Simulation summary

Crystal  Case  Theory  Remark  Theoretical mean energy of the second-lowest impurity band in the gap (above the valence band edge) [eV]  Theoretical bottom of the second-lowest impurity band in the gap (above the valence band edge) [eV]  Theoretical top of the second-lowest impurity band in the gap (above the valence band edge) [eV]  Filling of the second-lowest impurity band in the gap [%]  Share on Ti of the second-lowest impurity band in the gap [%]  Share on Ti's neighbors of the second-lowest impurity band in the gap [%]
F-43m 3C-SiC with Ti impurities filling 3.12% of the C sites (N_Ti = 1.5×10²¹ cm⁻³)  periodically repeated neutral impurity with 3m point symmetry, at the pure host's r2SCAN lattice constants, SOC not included  r2SCAN meta-GGA  not checked against measurements  1.86  1.45  2.00  100  43  22